At the GGA-PBEsol level, CuMn2IO6 in No. 146 shows a ΔHf of -0.93 eV per atom. According to SevenNet-l3i5 (machine-learned potential), MgInSnP in No. 99 has a ΔHf of -0.09 eV per atom. According to r²SCAN, Cs2MgSnS4 in I-42m has a ΔHf of -1.22 eV per atom. According to optB88-vdW, Re5Al in Cmmm has a ΔHf of 0.08 eV per atom. At the LAK level, Al8AsP3Sb4 in No. 5 (remark: doubtful: it includes the strain energy of another functional's geometry) shows a ΔHf of -0.43 eV per atom. At the SevenNet-l3i5 (machine-learned potential) level, LiLu2RuO6 in No. 12 shows a ΔHf of -2.41 eV per atom. At the r²SCAN level, Ca2LaNaSe4 in No. 65 shows a ΔHf of -2.17 eV per atom. According to DFT-LDA, PbHgTe2 in P4/mmm (remark: doubtful: it includes the strain energy of another functional's geometry) has a ΔHf of 0.03 eV per atom. According to GGA-PBEsol, MnFe4Co15 in No. 123 has a ΔHf of 0.04 eV per atom. At the r2SCAN+rVV10+SOC level, Ge4SSe2Te in R3m shows a ΔHf of -0.15 eV per atom. According to r2SCAN+D3(BJ), Cu2GeS2Te in No. 44 (remark: doubtful: it includes the strain energy of another functional's geometry) has a ΔHf of -0.33 eV per atom. According to r2SCAN+rVV10, Bi4SeSTe4 in No. 6 (remark: doubtful: it includes the strain energy of another functional's geometry) has a ΔHf of -0.30 eV per atom. At the WC level, Pb2Cd3Se3Te2 in No. 160 (remark: doubtful: it includes the strain energy of another functional's geometry) shows a ΔHf of -0.32 eV per atom. According to HSE, K2PdH3Cl in Amm2 has a ΔHf of -0.69 eV per atom. At the GGA-PBEsol level, Cd4Se2STe in No. 1 (ordered, space group P1, 80% unlike pairs) (remark: doubtful: it relaxed to a cell whose proportions differ from the given one's by over 8%) shows a ΔHf of -0.51 eV per atom. According to vdW-DF, Sn3SiC6 in No. 160 (remark: doubtful: it includes the strain energy of another functional's geometry) has a ΔHf of 1.29 eV per atom. According to SCAN, BaScGa2O6 in R-3 (remark: doubtful: it includes the strain energy of another functional's geometry) has a ΔHf of -2.50 eV per atom. According to r2SCAN+D3(BJ), TiSn2NbS8 in No. 156 has a ΔHf of -0.98 eV per atom. At the GGA-PBEsol level, Nb2WSi3C6 in No. 156 shows a ΔHf of 0.14 eV per atom. According to OFR2, Nb4MoGa in No. 124 has a ΔHf of 0.08 eV per atom. At the HSE level, ScAl6BN8 in P3m1 shows a ΔHf of -1.32 eV per atom. At the r²SCAN level, Pt2Ni3CuAl6 in No. 38 shows a ΔHf of -0.72 eV per atom. At the HSE level, LaCoAs in I41md shows a ΔHf of -0.75 eV per atom. According to DFT-LDA, BiGaSO6 in No. 149 has a ΔHf of -1.57 eV per atom.